RuIr₂Zn (Cmcm) / PBE / largest atomic moment 0.55 μB / magnetisation 0.20 T / size of the spin polarisation at Fermi level 4 % / lead of parallel spins over the best other order 6 meV per magnetic atom
VMn₄CoAl₂ (R3m) / r2SCAN / density 6.09 g/cm³ / cohesive energy 3.98 eV/atom / states at Fermi level 0.44 per eV per atom
LuCu₅S₄ (P2₁/m) / HSE06 / theoretical least direct gap 1.94 eV / density 5.96 g/cm³ / energy above competing phases 41 meV/atom [expt.: LuCu5S4 (hexagonal Cu5RTe4 type): density = 5.6 g/cm³ (X-ray density)]
NdHfN₂ (Fd3̄m) / PBE (remark: 4f moments left out) / net moment 0.00 μB per atom
Sc2Co3Al (P63/mmc) / r2SCAN / theoretical band gap 0.00 eV
BeCr₂S₄ (Fd3̄m) / r2SCAN / energy of formation -1.10 eV per atom
B₂C (P4/mmm) / HSE06 / theoretical band gap 2.26 eV
NbSbO₄ (Cc) / HSE06 / theoretical least direct gap 3.74 eV [expt.: NbSbO4 (Pna21): band gap = 3.12 eV (powder)]